4H-SiC (P63mc), interstitial H next to interstitial H, in its lowest form at each charge / HSE06 hybrid DFT (remark: not checked against measurements) / relaxation volume (charge 0): 4.4 Å³ / slope of the formation energy with tensile biaxial strain in the (001) plane (charge 0): -130 meV/% / slope of the formation energy with tensile strain under uniaxial stress along [100] (charge 0): -51 meV/%